InCl3, freestanding sheet, at the lattice parameters of InBr3; DFT (PBEsol); electron effective mass 0.76 m_e